DFT results

At the GGA-PBE level, ZrPtS2Te2 (No. 6) shows a DOS within ~0.2 eV of E_F of 0.186 states/eV per atom. At the GGA-PBEsol level, C49 HfGe2(001) surface (t_film = 7.5 Å) shows a DOS within ~0.2 eV of E_F of 0.362 states/eV per atom. According to DFT-LDA, Nb2AsP(100) surface (No. 44) (t_film = 5.0 Å) has a DOS within ~0.2 eV of E_F of 0.802 states/eV per atom. According to RPBE, ZnPb(110) surface (No. 221) (t_film = 15.5 Å) has a DOS within ~0.2 eV of E_F of 0.500 states/eV per atom. At the GGA-PBE level, L12-ordered Fe3Pt(111) surface (t_film = 6.5 Å) shows a DOS within ~0.2 eV of E_F of 1.266 states/eV per atom, a spin polarization near the Fermi level of -78.26 % and a maximum site-projected spin moment of 2.951 μ_B. According to DFT-LDA, KYAl8(010) surface (No. 12) (t_film = 6.4 Å) has a DOS within ~0.2 eV of E_F of 0.377 states/eV per atom. At the GGA-PBEsol level, the (010) surface of CoB (Cmcm) (3.6 Å film) shows a DOS within ~0.2 eV of E_F of 0.952 states/eV per atom. According to GGA-PBEsol, CsZr2As2(100) surface (No. 139) (t_film = 4.5 Å) has a DOS within ~0.2 eV of E_F of 1.310 states/eV per atom. According to r2SCAN meta-GGA, AuCd-type MoIr(001) surface (t_film = 9.7 Å) has a DOS within ~0.2 eV of E_F of 0.902 states/eV per atom. According to RPBE, the (11-20) surface of L11 NiCu (R-3m) (8.6 Å film) has a DOS within ~0.2 eV of E_F of 1.077 states/eV per atom and a maximum site-projected spin moment of 0.547 μ_B. According to GGA-PBE, orthorhombic NiGe(001) surface (t_film = 11.5 Å) has a DOS within ~0.2 eV of E_F of 0.457 states/eV per atom. At the GGA-PBEsol level, oP10-FeB4 shows a DOS within ~0.2 eV of E_F of 0.317 states/eV per atom.